DFT results

LiMnO₄ (Cmcm) | HSE06 | calculated minimum vertical gap between the valence and conduction bands: 2.70 eV
CuNi₂O₄(310) slab (Fd3̄m) | r2SCAN | work function: 5.73 eV